First-principles data

| Formula | Symmetry | System | Theory | Remark | Total spin-up minus spin-down population of the Al atoms [electrons] | Total spin-up minus spin-down population of the O atoms [electrons] |
|---|---|---|---|---|---|---|
| α-Al2O3 | R-3c | interstitial O, charge +2, spin 1, about C1 symmetry | r2SCAN on HSE06 geometries | a lower, rearranged state exists; the ground state is unsure | -0.01 | 2.00 |